{"formula": "Rh2O3 (001) covered by SrTl (110)", "xc": "r2SCAN+rVV10 with HSE06 band edges", "remark": "this method failed a lab check: a barrier's change between two metals on one substrate", "Schottky barrier height for electrons [eV]": 1.02, "Schottky barrier height for holes [eV]": 1.54}
{"formula": "Cr3Si on diamond(110)", "xc": "r2SCAN with HSE06 band edges", "remark": "this method failed its lab check", "Schottky barrier height for electrons [eV]": 4.17, "Schottky barrier height for holes [eV]": 1.13}
{"formula": "Ca2SiO4 (100) covered by NiSi2 (111)", "xc": "r2SCAN+rVV10 with HSE06 band edges", "remark": "this method failed a lab check: a barrier's change between two metals on one substrate", "Schottky barrier height for electrons [eV]": 1.85, "Schottky barrier height for holes [eV]": 4.08}
{"formula": "Gd5Si3 on GaN(000-1)", "xc": "r2SCAN with HSE06 band edges", "remark": "this method failed its lab check; 4f levels left out", "Schottky barrier height for electrons [eV]": 1.05, "Schottky barrier height for holes [eV]": 2.10}
{"formula": "monolayer PdSe2/VS2", "xc": "r2SCAN+rVV10 with HSE06 band edges", "remark": "this method failed a lab check: a barrier's change between two contacts, against spectra", "Schottky barrier height for electrons [eV]": 1.62, "Schottky barrier height for holes [eV]": 0.625}
{"formula": "ErAs on β-Ga2O3(001)", "xc": "r2SCAN with HSE06 band edges", "remark": "this method failed its lab check; 4f levels left out", "Schottky barrier height for electrons [eV]": -0.02, "Schottky barrier height for holes [eV]": 4.21}
{"formula": "P-6m2 WN(10-10) on Pmc21 AlInN2(010) [wurtzite (10-10)]", "xc": "r2SCAN+rVV10 with HSE06 band edges", "remark": "this method failed a lab check: a barrier's change between two metals on one substrate", "Schottky barrier height for electrons [eV]": 0.04, "Schottky barrier height for holes [eV]": 2.48}
{"formula": "Ge7Sn–amorphous Nb0.7Si0.3O2.35 interface", "xc": "r2SCAN with hybrid band edges", "remark": "a learned potential made the glass; this method failed its lab check", "electron tunneling barrier [eV]": 1.64, "hole tunneling barrier [eV]": 4.055}
{"formula": "ZnTe (001) contacted by Ru", "xc": "r2SCAN with HSE06 band edges", "remark": "this method failed a lab check: a barrier's change between two contacts on one III–V crystal; this method failed a lab check: a barrier's change between two nitrides or other such compounds on Si or Ge", "Schottky barrier height for electrons [eV]": 1.49, "Schottky barrier height for holes [eV]": 0.46}
{"formula": "monolayer PdSe2 on Zn(0001)", "xc": "r2SCAN+rVV10 with HSE06 band edges", "remark": "this method failed a lab check: a barrier's change between two contacts, against spectra", "Schottky barrier height for electrons [eV]": 0.756, "Schottky barrier height for holes [eV]": 1.489}
{"formula": "GaN–amorphous Ga0.7Sc0.3O1.5 interface", "xc": "r2SCAN with hybrid band edges", "remark": "a learned potential made the glass; this method failed a lab check: barrier for electrons", "electron tunneling barrier [eV]": 0.824}
{"formula": "orthorhombic perovskite-type LaInO3 (100)–Ir (001) interface", "xc": "r2SCAN+rVV10 with HSE06 band edges", "Schottky barrier height for electrons [eV]": 1.70}
{"formula": "GaP–amorphous Si0.6Ca0.4O1.6 interface", "xc": "r2SCAN with hybrid band edges", "remark": "a learned potential made the glass; this method failed its lab check", "electron tunneling barrier [eV]": 2.40, "hole tunneling barrier [eV]": 3.248}
{"formula": "Li3N (10-10) covered by LaRu2 (110)", "xc": "r2SCAN+rVV10 with HSE06 band edges", "remark": "this method failed a lab check: a barrier's change between two metals on one substrate", "Schottky barrier height for electrons [eV]": 0.00, "Schottky barrier height for holes [eV]": 2.01}
{"formula": "InN (11-20) covered by TiSb2 (110)", "xc": "r2SCAN+rVV10 with HSE06 band edges", "remark": "this method failed a lab check: a barrier's change between two metals on one substrate", "Schottky barrier height for electrons [eV]": -0.87, "Schottky barrier height for holes [eV]": 1.55}
{"formula": "SnO2 (100) covered by AlB2-type YSi2 (10-11)", "xc": "r2SCAN+rVV10 with HSE06 band edges", "remark": "this method failed a lab check: a barrier's change between two metals on one substrate", "Schottky barrier height for electrons [eV]": -0.42, "Schottky barrier height for holes [eV]": 3.28}